Calculated properties

formula & symmetry & system & theory & calculated lowest direct bandgap [eV] \\
\hline
PdSe2O5 & C2/c & +6.75% shear strain between [001] and [010] & HSE06@PBE & 2.482 \\